Computed values

Task: estimate the PBEsol on HSE06 geometries result for the complex formed by a C substitutional on Si and an As substitutional on Si in alpha-quartz silicon(IV) oxide [P3₂21] (defect charge 0, electron spin 1/2, point symmetry ~C1) (remark: this charge is never the stable one).
Answer: N↑ − N↓ summed over all As atoms 0.35 electrons, N↑ − N↓ summed over all C atoms 0.00 electrons, N↑ − N↓ summed over all O atoms 0.64 electrons and N↑ − N↓ summed over all Si atoms 0.01 electrons